First-principles data

[HSE06] Na2CsPO4 (No. 121) (remark: doubtful): mh* (harmonic average over directions) = 1.977 mₑ
[r2SCAN] CoMn2TiO6 (R3) (remark: doubtful): mh* (harmonic average over directions) = 2.570 mₑ
[HSE06] Sr2NaKCl6 (No. 146), under biaxial strain of -1.6% in the (10-10) plane (remark: doubtful): mh* (harmonic average over directions) = 1.603 mₑ
[MS2] lead(II) titanate (No. 38): mh* (harmonic average over directions) = 0.445 mₑ
[rev-vdW-DF2] C14H4Se12 (No. 4): mh* (harmonic average over directions) = 1.049 mₑ
[rMS-RPBEl] CsAsO2 (P3121): mh* (harmonic average over directions) = 1.159 mₑ
[LDA] lithium orthoantimonate (No. 139): mh* (harmonic average over directions) = 1.193 mₑ
[PBEsol] SnGeSc4Se8 (No. 160): mh* (harmonic average over directions) = 0.743 mₑ, median optical transition energy E_med = 2.905 eV
[r2SCAN+D3(BJ)] Sr3Ga3Ge2TaO14 (P321), +1% biaxial strain in the (0001) plane (remark: doubtful): mh* (harmonic average over directions) = 3.170 mₑ
[TPSS] KAsHf2O6 (No. 38), under 6 GPa pressure: mh* (harmonic average over directions) = 1.797 mₑ
[LDA] Li3VO4 (P2/c), -2% uniaxial strain along [010]: mh* (harmonic average over directions) = 1.399 mₑ
[PBEsol] LaAuO2 (Pnnm), +1% biaxial strain in the (010) plane (remark: doubtful): mh* (harmonic average over directions) = 0.984 mₑ
[r2SCAN+D3(BJ)] copper(I) dicyanamide (No. 63), +1% [001] uniaxial strain (remark: doubtful): mh* (harmonic average over directions) = 1.071 mₑ
[r2SCAN+rVV10] C14H24Si2 (No. 12), under 1 GPa pressure (remark: doubtful): mh* (harmonic average over directions) = 2.320 mₑ
[r2SCAN+D4] thiocarbamide (No. 14), under 2 GPa pressure: mh* (harmonic average over directions) = 2.429 mₑ
[r2SCAN] MgCa3O12 (No. 5): mh* (harmonic average over directions) = 2.382 mₑ, median optical transition energy E_med = 10.59 eV
[LDA] Mg2GeSiN4 (No. 121): mh* (harmonic average over directions) = 1.354 mₑ
[vdW-DF3-opt2] urea phase IV (CH4N2O), under 0.5 GPa pressure: mh* (harmonic average over directions) = 3.491 mₑ
[rVV10] MnGeO4 (No. 12): mh* (harmonic average over directions) = 2.271 mₑ, Hill shear modulus = 44.31 GPa, VRH Young's modulus = 111.0 GPa, maximum atom-resolved spin moment = 2.590 Bohr magnetons, ν_VRH = 0.252
[r2SCAN] Ca2NiPdO6 (R3) (remark: doubtful): mh* (harmonic average over directions) = 4.451 mₑ
[HSE06+D3] dry ice (carbon dioxide), under 1.5 GPa pressure (remark: doubtful): mh* (harmonic average over directions) = 4.056 mₑ
[r2SCAN] CaSnTe2 (P4/mmm): mh* (harmonic average over directions) = 0.049 mₑ, Hill shear modulus = 25.23 GPa, VRH Young's modulus = 63.02 GPa, stiffness matrix element C11 = 77.91 GPa, stiffness matrix element C12 = 39.88 GPa, stiffness matrix element C13 = 10.62 GPa
[PBEsol] potassium tellurate(VI) (No. 139): mh* (harmonic average over directions) = 2.101 mₑ, Hill shear modulus = 41.67 GPa, VRH Young's modulus = 104.7 GPa, stiffness matrix element C11 = 210.5 GPa, stiffness matrix element C12 = 22.12 GPa
[TPSS] Rb2O8IBr (No. 119): mh* (harmonic average over directions) = 4.014 mₑ
[mTASK] Ge2Bi2Se5, 2D slab, biaxial in-plane strain ε = +0.5% (remark: doubtful): mh* (harmonic average over directions) = 1.776 mₑ
[HSE06] LaBaNaBr6 (No. 143), +1% biaxial strain parallel to (0001), zero out-of-plane strain (remark: doubtful): mh* (harmonic average over directions) = 1.845 mₑ
[r2SCAN] Cd3Mg2S4Te (No. 160): mh* (harmonic average over directions) = 0.485 mₑ
[LDA] γ-nitrogen (N) (remark: doubtful): mh* (harmonic average over directions) = 4.357 mₑ
[r2SCAN] Zn3Se2Te (No. 156): mh* (harmonic average over directions) = 0.272 mₑ
[LDA] Pb4H6Cl10Si4 (No. 2), under 3 GPa pressure (remark: doubtful): mh* (harmonic average over directions) = 0.777 mₑ
[r2SCAN+rVV10+SOC] Cd2PbSnBr4I4 (No. 2): mh* (harmonic average over directions) = 1.132 mₑ
[SCAN+rVV10] CsScSe2 (No. 166): mh* (harmonic average over directions) = 0.420 mₑ